Simulation summary

Zn₃Ga₇Ge₃N₁₃ (space group P6₃) by DD-RSH-CAM with spin-orbit coupling => theoretical E_gap 3.1 eV
Ir₇Si₄ (space group R3̄m) by r²SCAN => theoretical E_gap 0.0 eV
Ti₂GeSeS₄ (space group P2₁/m) by HSE06 => theoretical E_gap 0.3 eV
KBaPtBi (space group Ama2) by HSE06 => theoretical E_gap 0.8 eV
CeHf₆O₉N₃ (space group P1) by HSE06 => theoretical E_gap 2.9 eV
ZnSbO3F (space group Pca21) by HSE06 => theoretical E_gap 2.3 eV
MgZnBe₂Se₄ (space group Pc) by HSE06 => theoretical E_gap 3.8 eV
Ba₄Ga₂HfTeO₁₂ (space group R3̄m) by HSEsol => theoretical E_gap 3.0 eV